## Ti3SiC2 (P63/mmc), Sc migration by the vacancy mechanism, on Si's site, paired with a vacancy of Si
r2SCAN results
Bader atomic charge of scandium in the transition-state configuration: 0.83 e
local magnetic moment on Sc in the transition state: 0 μB
defect relaxation volume in the saddle-point configuration: 8.0 Å^3
closest Sc-Ti contact in the saddle-point configuration: 2.52 Å
closest Sc-Si contact in the saddle-point configuration: 2.62 Å
closest Sc-C contact in the saddle-point configuration: 3.22 Å

## Pd2Si (P-62m), Sc migration by the vacancy mechanism, on Pd's site, paired with a vacancy of Pd
r2SCAN results
Bader atomic charge of scandium in the transition-state configuration: 1.66 e
local magnetic moment on Sc in the transition state: 0 μB
defect relaxation volume in the saddle-point configuration: 8.3 Å^3
closest Sc-Pd contact in the saddle-point configuration: 2.55 Å
closest Sc-Si contact in the saddle-point configuration: 2.75 Å